DFT results

ωB97M-V//ωB97X-D3(BJ) predicts that the gas-phase release of a singly charged fluorine cation from OsOF2⁺ to form OsOF (remark: not checked against measurements) has a fragmentation energy at 0 K of 12.20 eV.
ωB97M-V//ωB97X-D3(BJ) predicts that the gas-phase dissociation ZnH(OiPr)⁺ → Zn(OiPr)⁺ + H (remark: not checked against measurements) has a fragmentation energy at 0 K of 2.53 eV.
ωB97M-V//ωB97X-D3(BJ) gives the dissociation of SiFClBrI⁻ into SiFBrI and Cl⁻ in the gas phase (remark: not checked against measurements) a fragmentation energy at 0 K of 2.32 eV.
ωB97M-V//ωB97X-D3(BJ) predicts that the gas-phase dissociation Mo(PhEt)(CO)⁺ → Mo(CO) + PhEt⁺ (PhEt: ethylbenzene) (remark: not checked against measurements; the double hybrid and the other functionals disagree) has a fragmentation energy at 0 K of 5.24 eV.
ωB97M-V//ωB97X-D3(BJ) predicts that the gas-phase dissociation ZnCpMe⁺ (rearranged) → ZnCp + CH3⁺ (remark: not checked against measurements) has a fragmentation energy at 0 K of 4.67 eV.
ωB97M-V//ωB97X-D3(BJ) gives the Nb(NH2)4⁻ + NH2 dissociation channel of gas-phase Nb(NH2)5⁻ (remark: not checked against measurements; a ground state's spin is unsure) a fragmentation energy at 0 K of 3.76 eV.
ωB97M-V//ωB97X-D3(BJ) predicts that the gas-phase dissociation CuCl(CO)⁻ → Cu(CO)⁻ (as loosely held pieces) + Cl (remark: not checked against measurements; a ground state's spin is unsure) has a fragmentation energy at 0 K of 4.91 eV.
ωB97M-V//ωB97X-D3(BJ) gives the gas-phase dissociation OsOCl2⁺ → OsOCl + Cl⁺ (remark: not checked against measurements; includes a large, rough spin-orbit shift) a fragmentation energy at 0 K of 7.44 eV.
ωB97M-V//ωB97X-D3(BJ) predicts that the gas-phase dissociation TiMe4⁺ (rearranged) → TiMe3⁺ + CH3 (remark: not checked against measurements) has a fragmentation energy at 0 K of 2.55 eV.
ωB97M-V//ωB97X-D3(BJ) predicts that the gas-phase dissociation Ta(NtBu)(NH2)⁺ → Ta(NH2) + NtBu⁺ (rearranged) (remark: not checked against measurements) has a fragmentation energy at 0 K of 5.34 eV.
ωB97M-V//ωB97X-D3(BJ) predicts that the gas-phase dissociation YCl2(OiPr)⁺ → YCl(OiPr) + Cl⁺ (remark: not checked against measurements) has a fragmentation energy at 0 K of 8.94 eV.
ωB97M-V//ωB97X-D3(BJ) gives the reaction TiO⁺(g) → Ti(g) + O⁺(g) (remark: not checked against measurements; a ground state's spin is unsure) a fragmentation energy at 0 K of 13.52 eV.
ωB97M-V//ωB97X-D3(BJ) gives the reaction HC3N⁺(g) → NCC⁺(g) + CH(g) (parent molecule: cyanoacetylene) (remark: not checked against measurements) a fragmentation energy at 0 K of 8.65 eV.
ωB97M-V//ωB97X-D3(BJ) predicts that the gas-phase dissociation AlH(OSiMe3)⁻ → AlH + OSiMe3⁻ (remark: not checked against measurements) has a fragmentation energy at 0 K of 2.51 eV.
ωB97M-V//ωB97X-D3(BJ) predicts that the NbO(OH)2⁻ + OH dissociation channel of gas-phase NbO(OH)3⁻ (remark: not checked against measurements) has a fragmentation energy at 0 K of 4.33 eV.
ωB97M-V//ωB97X-D3(BJ) gives the gas-phase dissociation HfO⁺ → Hf⁺ + O (remark: not checked against measurements; includes a large, rough spin-orbit shift; spin-contaminated; an atom's spin-orbit lowering may be too small) a fragmentation energy at 0 K of 6.67 eV.
ωB97M-V//ωB97X-D3(BJ) gives the InH2⁻ + NiPr2 dissociation channel of gas-phase InH2(NiPr2)⁻ (remark: not checked against measurements) a fragmentation energy at 0 K of 1.76 eV.
ωB97M-V//ωB97X-D3(BJ) predicts that the gas-phase reaction BHBr2⁻ → BHBr⁻ + Br (remark: not checked against measurements) has a fragmentation energy at 0 K of 3.94 eV.
ωB97M-V//ωB97X-D3(BJ) predicts that the dissociation of gas-phase AlCl3⁺ into AlCl2⁺ and Cl (remark: not checked against measurements) has a fragmentation energy at 0 K of 1.36 eV.
ωB97M-V//ωB97X-D3(BJ) gives the dissociation of SiH(OH)⁻ into Si(OH) and H⁻ in the gas phase (remark: not checked against measurements) a fragmentation energy at 0 K of 2.63 eV.
ωB97M-V//ωB97X-D3(BJ) predicts that the fragmentation of gas-phase HfF2(NH2)⁺ to NH2⁺ and neutral HfF2 (remark: not checked against measurements; the spin-orbit correction may lower a closed shell slightly too much) has a fragmentation energy at 0 K of 8.28 eV.
ωB97M-V//ωB97X-D3(BJ) predicts that the gas-phase dissociation Ru(CO)4(SMe2)⁺ → Ru(CO)4⁺ + Me2S (remark: not checked against measurements; far from the other functionals) has a fragmentation energy at 0 K of 1.58 eV.
ωB97M-V//ωB97X-D3(BJ) gives the gas-phase dissociation AlPhCl2⁻ → AlPhCl⁻ + Cl (remark: not checked against measurements) a fragmentation energy at 0 K of 4.19 eV.
ωB97M-V//ωB97X-D3(BJ) gives the gas-phase dissociation SeHMe⁻ (in loosely held pieces) → SeMe⁻ + H (remark: not checked against measurements; the ion is at best metastable) a fragmentation energy at 0 K of 0.98 eV.